DFT results

According to DFT-HSE06, Au₂HgS₂ [C2/m, #12] has a calculated bandgap of 2.10 eV. At the DFT-HSE06 level, RbClF2 [P4/mmm] shows a calculated bandgap of 4.50 eV.